DFT results

When an O atom (neighbours Ga at 1.80 Å (which has 4 O), Zn at 1.94 Å (4 O), Zn at 1.99 Å (5 O); 3.3 Å from the defect) at an O vacancy (charge 0; the missing O was bonded to 2 In, 1 Ga and 1 Zn; nearest metals Ga at 1.5 Å, Zn at 1.8 Å, In at 2.0 Å, In at 2.5 Å and Zn at 3.3 Å) in amorphous InGaZnO4 cooled from the melt at 3 K/ps is calculated with r²SCAN (remark: such values missed their lab check; a learned potential made the glass), the ¹⁷O quadrupole coupling constant (C_Q) is -4.91 MHz and the η (EFG) is 0.44. We ran r²SCAN with semicore states on an O atom (bonded to 2 Ga and 2 Zn at 1.86 to 2.18 Å) in a-InGaZnO (In:Ga:Zn = 1:1:2) (pristine structure from quench run 3) (remark: such values missed their lab check; a learned potential made the glass) and found that its ¹⁷O quadrupole coupling constant (C_Q) is -2.77 MHz. We ran HSE06 on r²SCAN geometries on an O atom (bonded to 1 In and 2 Zn; 3.48 Å from the defect) at an O vacancy (charge 0; the missing O was bonded to 1 In, 1 Ga and 1 Zn; nearest metals Ga at 1.4 Å, In at 1.8 Å, Zn at 2.5 Å, In at 3.5 Å and In at 3.5 Å) in a-InGaZnO (In:Ga:Zn = 1:1:4) (remark: such values missed their lab check; a learned potential made the glass) and found that its ¹⁷O quadrupole coupling constant (C_Q) is 4.25 MHz. When an O atom (bonded to 4 In at 2.14 to 2.30 Å) in amorphous In-Ga oxide (In:Ga = 3:1) (defect-free, quenched sample 2) is calculated with LAK on r²SCAN geometries (remark: such values missed their lab check; a learned potential made the glass), the ¹⁷O quadrupole coupling constant (C_Q) is 2.28 MHz. When an O atom (bonded to 2 Ga and 1 Zn; 3.02 Å from the defect) at an O vacancy holding two H (charge +2; as one H on metal and a hydroxyl; the missing O was bonded to 1 Ga and 3 Zn; nearest metals Ga at 1.7 Å, Zn at 2.1 Å, Zn at 2.2 Å, Zn at 2.7 Å and Ga at 3.0 Å) in a-InGaZnO (In:Ga:Zn = 1:3:2) is calculated with LAK on r²SCAN geometries (remark: such values missed their lab check; a learned potential made the glass; includes a lasting rearrangement of the glass), the ¹⁷O quadrupole coupling constant (C_Q) is 5.39 MHz. We ran LAK on r²SCAN geometries on an O atom (bonded to 3 In and 1 Ga at 1.93 to 2.53 Å) in amorphous In-Ga-Zn oxide (In:Ga:Zn = 2:2:1) (defect-free, quenched sample 6) (remark: such values missed their lab check; a learned potential made the glass) and found that its ¹⁷O quadrupole coupling constant (C_Q) is 3.19 MHz. We ran r²SCAN on an O atom (bonded to 2 In and 1 Zn at 1.91 to 2.10 Å) in a-InGaZnO (In:Ga:Zn = 4:1:1) (pristine structure from quench run 2) (remark: such values missed their lab check; a learned potential made the glass; the sign means little, as η is near 1) and found that its ¹⁷O quadrupole coupling constant (C_Q) is 3.91 MHz and its η (EFG) is 0.90. We ran r²SCAN on an O atom (bonded to 1 In, 1 Ga and 1 Zn; 3.19 Å from the defect) at an O vacancy (charge 0; the missing O was bonded to 3 In; nearest metals In at 1.3 Å, In at 1.9 Å, In at 2.6 Å, In at 3.6 Å and Zn at 3.8 Å) in a-InGaZnO (In:Ga:Zn = 3:1:2) (remark: such values missed their lab check; a learned potential made the glass) and found that its ¹⁷O quadrupole coupling constant (C_Q) is 3.91 MHz and its η (EFG) is 0.75. We ran HSE06 on r²SCAN geometries on an O atom (bonded to 3 Ga; 3.09 Å from the defect) at interstitial H (charge -1; as a hydroxyl; nearest metals Ga at 2.6 Å, Ga at 2.6 Å, Ga at 2.7 Å, Ga at 2.8 Å and Ga at 2.8 Å) in a-In-Ga-O (cation ratio In:Ga = 1:5) (remark: such values missed their lab check; a learned potential made the glass; metals trap two of the electrons, and in HSE06 such forms are almost never as stable as charge +1; includes a lasting rearrangement of the glass) and found that its ¹⁷O quadrupole coupling constant (C_Q) is -4.08 MHz. We ran r²SCAN on an O atom (bonded to 4 In; 3.14 Å from the defect) at interstitial H (charge -1; as a hydroxyl; nearest metals In at 2.2 Å, In at 2.4 Å, In at 2.5 Å, In at 3.0 Å and In at 3.4 Å) in non-crystalline In2O3 (remark: such values missed their lab check; a learned potential made the glass; it may ionize in a larger cell; metals trap two of the electrons, and in HSE06 such forms are almost never as stable as charge +1) and found that its ¹⁷O quadrupole coupling constant (C_Q) is -3.28 MHz and its η (EFG) is 0.26. We ran LAK on r²SCAN geometries on an O atom (bonded to 3 In and 1 Zn; 2.65 Å from the defect) at an O vacancy holding one H (charge -1; as H on metal; the missing O was bonded to 2 In and 2 Zn; nearest metals Zn at 1.9 Å, Zn at 2.0 Å, In at 2.2 Å, In at 2.4 Å and Zn at 3.3 Å) in a-In-Zn-O (cation ratio In:Zn = 1:2) (remark: such values missed their lab check; a learned potential made the glass; it may ionize in a larger cell; metals trap two of the electrons, and in HSE06 such forms are almost never as stable as charge +1) and found that its ¹⁷O quadrupole coupling constant (C_Q) is 3.07 MHz. When an O atom (bonded to 4 Zn; 3.19 Å from the defect) at an O vacancy holding two H (charge +2; as one H on metal and a hydroxyl; the missing O was bonded to 1 Ga and 3 Zn; nearest metals Ga at 1.9 Å, Zn at 1.9 Å, Zn at 2.1 Å, Zn at 2.8 Å and Zn at 3.3 Å) in a-Ga-Zn-O (cation ratio Ga:Zn = 1:2) is calculated with HSE06 on r²SCAN geometries (remark: such values missed their lab check; a learned potential made the glass), the ¹⁷O quadrupole coupling constant (C_Q) is 2.20 MHz. We ran LAK on r²SCAN geometries on an O atom (bonded to 1 In, 1 Ga and 1 Zn; 2.79 Å from the defect) at an O vacancy holding one H (charge -1; as H on metal; the missing O was bonded to 2 In and 1 Ga; nearest metals Ga at 1.5 Å, In at 1.7 Å, In at 2.3 Å, Ga at 3.8 Å and In at 3.9 Å) in a-InGaZnO (In:Ga:Zn = 2:1:1) (remark: such values missed their lab check; a learned potential made the glass; metals trap two of the electrons, and in HSE06 such forms are almost never as stable as charge +1) and found that its ¹⁷O quadrupole coupling constant (C_Q) is 4.45 MHz. We ran HSE06 on r²SCAN geometries on an O atom (bonded to 3 In and 1 Zn; 3.21 Å from the defect) at interstitial H (charge +1; as a hydroxyl; nearest metals Zn at 2.5 Å, In at 2.5 Å, Ga at 2.6 Å, Zn at 2.7 Å and Zn at 3.0 Å) in a-InGaZnO (In:Ga:Zn = 5:1:6) (remark: such values missed their lab check; a learned potential made the glass; includes a lasting rearrangement of the glass) and found that its ¹⁷O quadrupole coupling constant (C_Q) is -0.97 MHz. We ran r²SCAN on an O atom (bonded to 3 In and 1 Ga; 2.96 Å from the defect) at interstitial H (charge -1; as a hydroxyl; nearest metals Ga at 2.5 Å, In at 2.5 Å, Ga at 2.6 Å, Ga at 3.0 Å and Ga at 3.0 Å) in amorphous In-Ga-Zn oxide (In:Ga:Zn = 2:3:1) (remark: such values missed their lab check; a learned potential made the glass; it may ionize in a larger cell; metals trap two of the electrons, and in HSE06 such forms are almost never as stable as charge +1) and found that its ¹⁷O quadrupole coupling constant (C_Q) is 3.22 MHz and its η (EFG) is 0.60. When an O atom (bonded to 1 In, 1 Ga and 2 Zn; 3.62 Å from the defect) at interstitial H (charge +1; as a hydroxyl; nearest metals Zn at 2.5 Å, Zn at 2.5 Å, In at 2.7 Å, Zn at 2.7 Å and In at 3.0 Å) in a-InGaZnO (In:Ga:Zn = 2:1:3) is calculated with r²SCAN (remark: such values missed their lab check; a learned potential made the glass), the ¹⁷O quadrupole coupling constant (C_Q) is 2.32 MHz and the η (EFG) is 0.48.